Computed values

compound & symmetry & theory & result \\
\hline
AlGa2Y2N5 & R3m & OFR2 & calculated electronic band gap 1.47 eV \\
AgCo2Ti2 & Immm & PET-OMat-S (machine-learned potential) & incompressibility 144 GPa \\